First-principles data

melilite-type Y2Be2GeO7, electrons by r²SCAN + SOC → S at carrier concentration 1e+18 cm⁻³ and T = 600 K -506 μV K⁻¹, S at carrier concentration 1e+19 cm⁻³ and T = 600 K -310 μV K⁻¹, S at carrier concentration 1e+20 cm⁻³ and T = 600 K -133 μV K⁻¹, S at carrier concentration 1e+21 cm⁻³ and T = 600 K -28 μV K⁻¹
Ruddlesden–Popper antiperovskite Li7O2Br3, electrons by r²SCAN + SOC → S at carrier concentration 1e+18 cm⁻³ and T = 900 K -575 μV K⁻¹, S at carrier concentration 1e+19 cm⁻³ and T = 900 K -380 μV K⁻¹, S at carrier concentration 1e+20 cm⁻³ and T = 900 K -210 μV K⁻¹, S at carrier concentration 1e+21 cm⁻³ and T = 900 K -117 μV K⁻¹
triclinic La2W2O9 (P-1) by r²SCAN → rms vibrational amplitude of O in the a direction at 298 K 0.091 angstrom, u_rms(O) along b at 298 K 0.099 angstrom, square root of the c-axis mean-square displacement (MSD) of O at 298 K 0.095 angstrom
Rb2Bi2(SeO3)3F2 (Cm) by r²SCAN → static dielectric constant ε_0 23.1
LiLa2OsO6 (P21/c) by r²SCAN → average volume per atom 12.4 Å³/atom
rhombohedral Sc2O3 (R-3c) by r²SCAN → maximum polar-mode LO frequency ω_LO 729 1/cm
tetragonal In2AlP3 (I-4m2), holes by HSE06 + SOC → S at carrier concentration 1e+18 cm⁻³ and T = 900 K 668 μV K⁻¹, S at carrier concentration 1e+19 cm⁻³ and T = 900 K 471 μV K⁻¹, S at carrier concentration 1e+20 cm⁻³ and T = 900 K 281 μV K⁻¹, S at carrier concentration 1e+21 cm⁻³ and T = 900 K 125 μV K⁻¹
orthorhombic BaNi2Si2 (Cmcm) by r²SCAN → slope of ω(P) for the highest-energy phonon 4.4 cm-1/GPa, −d ln ω_max/d ln V 0.70, min. Grüneisen γ (modes ≥ 50 cm-1) 0.68, bulk modulus 66 GPa
tetragonal NiScTeO6 (P4_2nm) by r²SCAN+U → average volume per atom 11.1 Å³/atom
BaAgTeF (P4/nmm) by r²SCAN and r²SCAN+rVV10 → electronic part of the relative permittivity (ε_el) 5.74, ε_ionic 6.77, refraction index 2.40, optical birefringence 0.311, reflectance R (hν < E_g) 0.169, electronic polarizability 14.3 Å³ per formula unit
monoclinic NiP2Se6 (C2) by r²SCAN+rVV10 and r²SCAN → maximum e_31,f 0.15 C m⁻², largest piezoelectric energy harvesting (PEH) figure of merit 0.13 GPa
tetragonal CaAgSeF (P4/nmm) by r²SCAN → ν of the strongest IR band 237 1/cm, highest infrared intensity among the vibrational modes 489 km/mol, IR intensity summed over all modes 1332 km/mol, maximum polar-mode LO frequency ω_LO 412 1/cm
orthorhombic SrInAs (Pnma) by r²SCAN + SOC (remark: The undoped crystal's own electrons and holes change the coefficient by 10 μV/K or more up to 10²⁰ per cm³ at 300 K, up to 10²⁰ at 600 K and up to 10²⁰ at 900 K, and the second set's often at heavier doping and lower temperature too. Those values, of which some even have their sign reversed, hang on the overlap, and on giving electrons and holes the same relaxation time. r2SCAN can close a real gap. HSE06 gives these bands no gap) → Seebeck coefficient at zero doping and 300 K with 1/τ(E) ∝ DOS(E) 9 μV K⁻¹, Seebeck coefficient at zero doping and 600 K with 1/τ(E) ∝ DOS(E) 41 μV K⁻¹, Seebeck coefficient at zero doping and 900 K with 1/τ(E) ∝ DOS(E) 62 μV K⁻¹
rhombohedral CaHfO3 (R-3), holes by HSE06 + SOC → S at carrier concentration 1e+18 cm⁻³ and T = 600 K 855 μV K⁻¹, S at carrier concentration 1e+19 cm⁻³ and T = 600 K 657 μV K⁻¹, S at carrier concentration 1e+20 cm⁻³ and T = 600 K 459 μV K⁻¹, S at carrier concentration 1e+21 cm⁻³ and T = 600 K 261 μV K⁻¹
orthorhombic LuTe3 (Cmcm) by r²SCAN + SOC (remark: The undoped crystal's own electrons and holes change the coefficient by 10 μV/K or more up to 10²⁰ per cm³ at 300 K, up to 10²¹ at 600 K and up to 10²¹ at 900 K, and the second set's often at heavier doping and lower temperature too. Those values, of which some even have their sign reversed, hang on the overlap, and on giving electrons and holes the same relaxation time. r2SCAN can close a real gap) → intrinsic Seebeck coefficient along the c axis at 300 K -4 μV K⁻¹, intrinsic Seebeck coefficient along the c axis at 600 K -7 μV K⁻¹, intrinsic Seebeck coefficient along the c axis at 900 K -10 μV K⁻¹
monoclinic AuS (C2/m), temperature: 300 K by r²SCAN+rVV10 → lattice thermal conductivity along the a axis within a single 100 nm grain 1.3 W/m·K, lattice thermal conductivity κ_L of an individual 100 nm crystallite along the b axis 16 W/m·K, κ_L ∥ c (within one 100 nm grain) 1.4 W/m·K